Computed values

Calculations on tetragonal MgAg₂SnS₄ (space group P4̄2m, #111) with SOGGA yield a hole mass (harmonic mean over directions) of 0.288 m_e, a shear modulus (Hill average) of 14.80 GPa, a Young's modulus (Hill average) of 41.17 GPa, an elastic constant C11 of 73.76 GPa and an elastic constant C12 of 57.78 GPa.
With PET-MAD-S 1.6 (machine-learned potential), we obtain for tetragonal RbNaMg₂P₂ (space group P4mm, #99) a shear modulus (Hill average) of 18.41 GPa, a Young's modulus (Hill average) of 44.26 GPa, an elastic constant C11 of 80.05 GPa, an elastic constant C12 of 3.01 GPa, an elastic constant C13 of 13.95 GPa and an elastic constant C33 of 25.51 GPa.
With LDA, we obtain for trigonal Pd₂AgGa₂ (space group P3̄m1, #164) a volume of 16.2 Å³/atom.
With GW (G0W0 from HSE06), we obtain for trigonal NaLiBe₂Sb₂ (space group P3̄m1, #164) (uniaxial [112̄0] strain of +2.4%) a calculated band gap of 1.48 eV.
Calculations on hexagonal Ti₂RhPtAl₂ (space group P6̄m2, #187) with SevenNet-l3i5 (machine-learned potential) yield a volume of 15.4 Å³/atom.
With r2SCAN, we obtain for orthorhombic NaK₂TlBr₄ (space group Cmmm, #65) a static dielectric constant of 9.8.
Calculations on rhombohedral CsKSe (space group R3̄m, #166) with PBEsol yield a volume of 42.1 Å³/atom.
With PET-MAD-S 1.6+D3(BJ) (machine-learned potential), we obtain for tetragonal ordered BaSe₀.₇₅Te₀.₂₅ (space group I4/mmm, #139) (uniaxial [110] strain of +1%) an energy relative to the unstrained cell of 0.643 meV/atom and a uniaxial stress, positive in tension of 0.520 GPa.